Simulation summary

| Compound | System | Method | Remark | Segregation energy from the film's middle (negative if favorable) [eV per Be] |
|---|---|---|---|---|
| unsupported (001) nanosheet comprising 6 cationic layers of orthorhombic Pca21-HfO2 | polar axis c, 1×2 cell, with 2 × (OH⁻ added on the positive face and H⁺ added on the negative face), doped with 1 Be for Hf and 1 O vacancy per 52 Å² cell, dopants in the outermost cation layer at the polarization's positive face | r²SCAN+rVV10 | this method missed its lab check; includes a lasting rearrangement of the host; the doped film is only metastable with the dopants in the middle | -1.371 |